{"formula": "trigonal Al6Cu3Ru", "sg": "P3m1", "case": "sheared by +2.4% between the [1-100] and [0001] axes", "xc": "GAM", "N(E) within ~0.2 eV of E_F [states/eV per atom]": 0.217, "strain energy [meV atom⁻¹]": 2.010, "τ_shear [GPa]": 1.731}